compound  space group  case  functional  remark  result  measured
orthorhombic YFeO$_{3}$  -  -  DFT-PBEsol  -  DOS near E$_{F}$ (about ±0.4 eV) 0.642 states/eV per atom; spin polarization P close to the Fermi level -55.80 %; maximum local spin moment 2.389 μ_B  -
Mg$_{3}$Hf$_{2}$  #166  -  r2SCAN+SOC  -  DOS near E$_{F}$ (about ±0.4 eV) 0.587 states/eV per atom  -
ZrIrAs  #157  -  MS-B86bl  doubtful: the average over energy may be far from the value at the Fermi level itself, and can even change the other way  DOS near E$_{F}$ (about ±0.4 eV) 0.587 states/eV per atom  -
Ba$_{3}$SnN  #194  v$_{\mathrm{N}}$[0], 30-atom cell  optPBE-vdW  -  DOS near E$_{F}$ (about ±0.4 eV) 0.756 states/eV per atom  -
Mo$_{2}$As$_{3}$  #187  -  DFT (LDA)  -  DOS near E$_{F}$ (about ±0.4 eV) 0.302 states/eV per atom  -
theta-Al$_{2}$Cu  #140  Ir$_{\mathrm{Cu}}$, 25% Ir  OFR2  -  DOS near E$_{F}$ (about ±0.4 eV) 0.375 states/eV per atom  -
Heusler Co$_{2}$MnGa  #225  -  DFT (LDA)  -  DOS near E$_{F}$ (about ±0.4 eV) 0.755 states/eV per atom; spin polarization P close to the Fermi level 62.61 %; maximum local spin moment 2.524 μ_B  ordered moment 3 μB (L21, for Mn)
Sc$_{3}$Ru$_{2}$Ni  #123  -  DFT-PBEsol  -  DOS near E$_{F}$ (about ±0.4 eV) 0.548 states/eV per atom  -
CaAl$_{3}$Ge  #1  Y$_{\mathrm{Ca}}$, 1 in 5  DFT-r2SCAN  -  DOS near E$_{F}$ (about ±0.4 eV) 0.389 states/eV per atom  -
Mg2Si  Pnma  -  r2SCAN-L  -  DOS near E$_{F}$ (about ±0.4 eV) 0.182 states/eV per atom  -
Pd$_{2}$AuCu$_{2}$  #63  -  DFT-PBEsol  -  DOS near E$_{F}$ (about ±0.4 eV) 0.630 states/eV per atom; shear modulus (VRH average) 45.20 GPa; VRH Young's modulus 125.3 GPa; max. Γ phonon freq. (computed cell) 232.6 cm^-1; isotropic Poisson ratio (VRH) 0.387; polycrystalline longitudinal sound velocity 4.344 km/s  -
Ti$_{3}$Si  #63  -  DFT-HSE06  -  DOS near E$_{F}$ (about ±0.4 eV) 0.616 states/eV per atom  -
Ti2C  I41/amd  N substituting for C, 1 in 8  HSE12s  -  DOS near E$_{F}$ (about ±0.4 eV) 0.321 states/eV per atom  -
Zr$_{4}$RhCo  #97  Sc$_{\mathrm{Zr}}$, 1 in 16  DFT-PBEsol  -  DOS near E$_{F}$ (about ±0.4 eV) 1.234 states/eV per atom  -
Hf3Zr13W2P18  C2  close pair  vdW-DF3-opt2  -  DOS near E$_{F}$ (about ±0.4 eV) 0.520 states/eV per atom  -
NbMo$_{3}$As$_{6}$  #8  -  DFT-r2SCAN  -  DOS near E$_{F}$ (about ±0.4 eV) 0.407 states/eV per atom  -
Ta3WCu4Al4  Cm  -  DFT-r2SCAN  -  DOS near E$_{F}$ (about ±0.4 eV) 0.383 states/eV per atom  -
LaZn$_{3}$In  #12  Ga$_{\mathrm{Zn}}$ (4-fold site), 1 in 18  DFT-r2SCAN  -  DOS near E$_{F}$ (about ±0.4 eV) 0.404 states/eV per atom  -
WAl$_{12}$  #204  Ir$_{\mathrm{W}}$, 1 in 4  DFT-PBEsol  doubtful  DOS near E$_{F}$ (about ±0.4 eV) 0.297 states/eV per atom  -
Sc$_{2}$Ni$_{3}$Si  #194  -  DFT (LDA)  -  DOS near E$_{F}$ (about ±0.4 eV) 0.626 states/eV per atom  -
ZrNi$_{2}$Si$_{2}$  #139  Ir$_{\mathrm{Si}}$, 1 in 10  HISS  -  DOS near E$_{F}$ (about ±0.4 eV) 0.372 states/eV per atom  -
TiMo$_{2}$Si$_{2}$C$_{5}$  #156  Ga$_{\mathrm{Si}}$ (site 1 of 2), 1 in 8  DFT-PBEsol  doubtful: the cell isn't fully relaxed  DOS near E$_{F}$ (about ±0.4 eV) 0.489 states/eV per atom  -
TiNb$_{2}$N$_{3}$  #187  -  optB88-vdW  -  DOS near E$_{F}$ (about ±0.4 eV) 0.452 states/eV per atom  -
PdNi5Se8  I-4m2  neutral Pd-on-Se antisite (next to 4 Ni), 28-atom cell  HISS  -  DOS near E$_{F}$ (about ±0.4 eV) 0.294 states/eV per atom  -